Within harmonic transition-state theory on rev-vdW-DF2, the reaction CH3CH2I* → C2H5* + I* on Pt(111) (remark: this method missed its lab check on barriers; further bonds break past the saddle) is found to have a log10 kf(200 °C) in s⁻¹ of 11.0, a log10 kf(300 °C) in s⁻¹ of 11.2, a log10 kf(400 °C) in s⁻¹ of 11.4, a log10(k_rev/s⁻¹) at 300 °C, per site at unit coverages of 1.1 and a reactive sticking coefficient at 300 °C (log10) of 0.0. orthorhombic antipolar HfO2 (space group No. 61, Pbca) containing yttrium on 6.25% of its cation sites and charge-balancing oxygen vacancies on 1.56% of its O sites (lattice-matched to the polar phase's (111) plane under 0% biaxial strain, own minimum-energy orientation, cation disorder from a single Hf30Y2O63 SQS) was studied in GGA-PBEsol (remark: not checked against measurements), where its minimum pseudocubic lattice parameter equals 5.037 Å, its intermediate pseudo-cubic cell parameter equals 5.068 Å and its maximum pseudocubic lattice parameter equals 5.224 Å. Within r²SCAN+rVV10, a C atom (in C4H12N2Ti; bonded to 3 H and N; C-N 1.46 Å; one of 3 alike) of the adsorbed product of the step Ti(NMe2)3* → Ti(NMe2)2* + NMe2* (earlier: Ti(NMe2)4 dissociates at its bond to NMe2) on bare Mo(110) (coverage 0.89 per nm²) (remark: the product may have lower forms) is found to have a d(C–H) of 1.10 Å and a vertical distance above the highest heavy atom of the adsorbate-free surface of 2.9 Å. a free-standing (100) film of 6 cation layers cut from polar orthorhombic (Pca21) HfO2 (polar axis c, 1×2 cell, bare, doped with 2 In for Hf and 1 O vacancy per 51 Å² cell, dopants in the second cation layer) was studied in r²SCAN+rVV10 (remark: not checked against measurements), where its mean Δ bond vector, doped vs undoped, in cation layer 1 from the dopant-side face equals 0.41 Å, its mean Δ bond vector, doped vs undoped, in cation layer 2 from the dopant-side face equals 0.32 Å, its mean Δ bond vector, doped vs undoped, in cation layer 3 from the dopant-side face equals 0.07 Å, its mean Δ bond vector, doped vs undoped, in cation layer 4 from the dopant-side face equals 0.03 Å, its mean Δ bond vector, doped vs undoped, in cation layer 5 from the dopant-side face equals 0.01 Å and its mean Δ bond vector, doped vs undoped, in cation layer 6 from the dopant-side face equals 0.01 Å. Within r²SCAN+rVV10, monoclinic (P21/c) HfO2 with La on 3.12% of the cation sites and P on 3.12% of the cation sites (stress-free, one quasi-random Hf30LaPO64 cell) is found to have an effective coordination number of O of 3.2 and an average length of bonds to O of 2.087 Å. Within harmonic transition-state theory on r²SCAN+rVV10//rev-vdW-DF2, the surface reaction Zn(C2H5)2(ads) → Zn(C2H5)(ads) + C2H5(ads) on Ir(111) at an initial C2H5 coverage of 4.8 nm⁻² (surface cell area 1.03 nm²) (remark: the same calculation in rev-vdW-DF2 missed its lab check on clean surfaces' barriers; may be too fast, as any rise to the separated fragments isn't counted) is found to have a decadic logarithm of the reactive sticking coefficient at 300 °C in the absence of blocking by the layer of 0.0. Within HSE06 on r²SCAN+rVV10 geometries, antipolar orthorhombic (Pbca) HfO2 with Lu on 6.25% of the cation sites and compensating vacancies on 1.56% of the O sites (clamped to the polar phase's (111) plane at 0% biaxial strain, in its own lowest orientation, one quasi-random Hf30Lu2O63 cell) (remark: not checked against measurements) is found to have an energy relative to the polar o-phase (Pca2_1) film of -10.0 meV per formula unit. Hf_{Al}-O_{N} in aluminum nitride (AlN) (charge +1, spin 1/2, about C1 symmetry, nucleus: O with 3 Al at 1.86 to 2.02 Å and 1 Hf at 2.13 Å, part of the defect, 2.13 Å from the atom with the most spin) was studied in DD-PBE0 on HSE06 geometries, where its isotropic part of the ¹⁷O hyperfine tensor equals -71.3 MHz, its ¹⁷O dipolar hyperfine coupling T (A∥ = a_iso + 2T) equals -10.2 MHz, its e²qQ/h for ¹⁷O equals -1.51 MHz and its spin density integrated over the atom's Voronoi cell equals 0.093 electrons. Within LAK on r²SCAN geometries, a Ga atom (bonded to 4 O at 1.84 to 1.89 Å) in Ga2O3 (amorphous) (undefected host, quenched structure no. 8) (remark: such values missed their lab check; a learned potential made the glass) is found to have a ⁷¹Ga quadrupolar coupling constant C_Q of 9.8 MHz. tin-doped Ga2O3 in the α (R-3c) phase (Sn on 3.12% of Ga sites, 1.3×10²¹ Sn atoms per cm³) (periodic neutral impurities, r2SCAN lattice of the undoped host, spin-orbit coupling neglected) was studied in TASK on r²SCAN geometries (remark: not checked against measurements), where its number of free electrons donated by each dopant atom equals 1. The point defect Bi_{Si} in silicon (Si) (charge 0, spin 1/2, about Td symmetry, nucleus: Si with 4 Si at 2.36 Å, 5.91 Å from the atom with the most spin, mean of 24 alike) was studied in r²SCAN on HSE06 geometries (remark: the cell is far too small for this state; rough, as it's sensitive to the k-mesh; the isotropic part lacks core polarization), where its isotropic HFCC of ²⁹Si equals -6.64 MHz and its anisotropic ²⁹Si hyperfine constant b (A∥ = a + 2b) equals -0.17 MHz. Within r2SCAN meta-GGA, Cl_{Se}-N_{Se} in zinc selenide (ZnSe) (in the q = 0 charge state) is found to have a Q_Zn (Bader, single atom at r = 1.6 Å from the defect centre) of 0.91 e, an avg. Bader charge (2 Zn sites, 2.8 Å from defect center) of 0.92 e, an avg. Bader charge (2 Zn sites, 3.2 Å from defect center) of 0.85 e, a Q_Zn (Bader, single atom at r = 3.9 Å from the defect centre) of 0.91 e, a Q_Zn (Bader, single atom at r = 4.4 Å from the defect centre) of 0.86 e and an avg. Bader charge (2 Se sites, 4.4 Å from defect center) of -0.82 e. An O atom (bonded to 2 Ga and 1 Zn; to 3 Ga without the defect; 3.64 Å from the defect) at an O vacancy with one H 4.1 Å away (charge -1; as H on metal; the missing O was bonded to 2 Ga and 1 Zn; the metals nearest to the vacant site are Zn at 1.3 Å, Ga at 1.4 Å, Ga at 2.5 Å, Ga at 3.3 Å and Ga at 3.7 Å) in gallium zinc oxide (amorphous, 2 Ga per 1 Zn) was studied in r2SCAN meta-GGA (remark: not checked against measurements; a learned potential made the glass; metals trap two of the electrons; includes a lasting rearrangement of the glass; without the cell's charged background, about 0.2 eV higher per unit of positive charge; with the core hole its sign may differ), where its initial-state O 1s core-level shift (CLS) from the mean O binding energy in the defect-free film equals -0.31 eV and its initial-state ΔBE(O 1s) vs. the same atom without the defect equals -0.35 eV. solid Ga(C9H15N2)2(Me) (C9H15N2 has SMILES CC(C)(C)NCc1ccc[n-]1) (hypothetical molecular crystal built by substitution into the Al analogue's structure, P21/c, 8 f.u. per primitive cell) was studied in rev-vdW-DF2, where its mean distance between bonded gallium and nitrogen atoms equals 1.972 Å, its mean distance between bonded gallium and carbon atoms equals 1.955 Å, its smallest intermolecular C–H separation equals 2.50 Å, its shortest H···H contact between neighboring molecules equals 2.20 Å, its smallest intermolecular N–H separation equals 2.72 Å and its smallest intermolecular Ga–C separation equals 4.35 Å. N_{O}-Zr_{Hf} in baddeleyite-type hafnium oxide (charge 0, spin 1/2, on the O site with 3 Hf at a mean 2.08 Å, about C1 symmetry, nucleus: O with 3 Hf at 2.05 to 2.13 Å, 2.79 Å from the atom with the most spin) was studied in HSE06 hybrid DFT (remark: this charge is never the stable one; the sign means little, as η is near 1), where its e²qQ/h for ¹⁷O equals -0.60 MHz and its EFG asymmetry parameter η equals 0.90. Within optB88-vdW//rev-vdW-DF2, the splitting of surface-bound SiHCl3 into surface-bound SiHCl2 and Cl on the Co/Si-terminated (100) face of CoSi already carrying 4.3 PF3 adsorbates per square nanometer (surface cell area 1.17 nm²) (remark: not checked against measurements; an adsorbed state may be short-lived) is found to have a ΔE of reaction with adsorbates at infinite separation of -0.38 eV. gaseous HfCp(NH2)3 (name: triamido(cyclopentadienyl)hafnium) was studied in binary-encounter-Bethe (BEB) theory on G0W0 levels//ωB97X-D3(BJ) (remark: not checked against measurements), where its maximum total electron ionization cross section σ_max equals 26.1 Å² and its E(σ_max) for electron-impact ionization equals 72 eV. Ta on W's site in amorphous W50Si20N30 (mean over sites) was studied in r2SCAN meta-GGA (remark: not checked against measurements; a learned potential made the glass; some hops don't start from their lowest state; sites were chosen for an easy hop of the host's atom), where its attractive interaction energy with a neighbouring W vacancy (negative if repulsive) equals 0.11 eV, its migration barrier into a neighboring W vacancy equals 1.07 eV and its Ea(vacancy hop) − Ea(W self-hop), from barrier difference minus vacancy binding equals -0.26 eV. Within r²SCAN+rVV10, the reaction C2H4(g) → C2H4* (addition to dangling bonds; one C atom bonds to each site) at the two atoms of one dimer (bare Ge and bare Ge) on otherwise Cl-covered Ge(001)-2×1 (2.56 nm² cell) is found to have a ZPE shift of the forward reaction barrier, from the adsorbed state of -0.02 eV, a ZPE correction to the transition state energy, referenced to the separated reactants of 0.06 eV, a zero-point energy correction to the adsorption energy before reaction of 0.08 eV and a ΔE_ZPE of the product state, referenced to the separated reactants of 0.10 eV. F on O's site in α-Al2O3 (space group R-3c) (net spin 0 μB at charge +1 and 1 μB at charge 0) was studied in HSE06 hybrid DFT (remark: one charge is never the lowest (negative U)), where its mass-weighted structural difference ΔQ = (Σ mi ΔR_i²)^½ between charge states +1 and 0 equals 2.57 amu^½ Å and its largest shift in atomic position between the relaxed +1 and 0 charge states equals 0.46 Å. Within LAK on r²SCAN geometries, an O atom (bonded to 2 In and 1 Ga; 2.84 Å from the defect) at an O vacancy holding one H (charge +1; as H on metal; the missing O was bonded to 2 In and 2 Ga; nearest metals Ga at 1.8 Å, Ga at 2.6 Å, In at 2.7 Å, Ga at 3.5 Å and Ga at 3.5 Å) in indium gallium oxide (amorphous, 2 In per 1 Ga) (remark: such values missed their lab check; a learned potential made the glass; includes a lasting rearrangement of the glass) is found to have a NQCC C_Q for ¹⁷O of 5.44 MHz. Within DFT-LDA, layered hexagonal (held flat) Al0.67Sc0.33N with P on 4.17% of the anion sites (stress-free, one quasi-random Al32Sc16P2N46 cell) (remark: not checked against measurements) is found to have a cell parameter a of 3.455 Å and a unit-cell dimension along the c axis of 4.231 Å. Within rev-vdW-DF2, Ru(cymene)(tmm) adsorbed on Ru(0001) precovered with 5.0 O per nm² (1.59 nm² cell, cymene: p-cymene, tmm: trimethylenemethane) is found to have a shortest bond between an Ru atom of the adsorbate and an Ru atom of the surface of 2.96 Å, a nearest surface Ru distance from adsorbate C of 2.15 Å, a nearest surface Ru distance from adsorbate H of 1.90 Å, a C–H bond distance in the adsorbate of 1.17 Å, a maximum Ru-C bond length within the adsorbate of 2.40 Å and a maximum C-C bond length within the adsorbate of 1.54 Å. An In atom (bonded to 5 O; 3.28 Å from the defect) at an O vacancy (charge +2; the missing O was bonded to 5 Zn; nearest metals Zn at 2.0 Å, Zn at 2.1 Å, Zn at 2.1 Å, Zn at 2.5 Å and Zn at 2.5 Å) in amorphous In-Zn oxide (In:Zn = 1:2) was studied in HSE06 on r²SCAN geometries (remark: such values missed their lab check, which had only other elements; a learned potential made the glass; includes a lasting rearrangement of the glass), where its ¹¹⁵In quadrupolar coupling constant C_Q equals -179 MHz.